| Compound | Space group | Case | Functional | Remark | Result |
|---|---|---|---|---|---|
| ScY<sub>2</sub>AlO<sub>6</sub>(11-20) slab | P-6m2 | slab thickness = 3.5 Å | r2SCAN+D3(BJ) | - | surface energy per unit area 1.26 J m⁻² |
| ordered Hg<sub>0.5</sub>Zn<sub>0.5</sub>S | P3m1 | - | PBEsol | without LO-TO splitting | highest Γ-point phonon frequency 326 1/cm |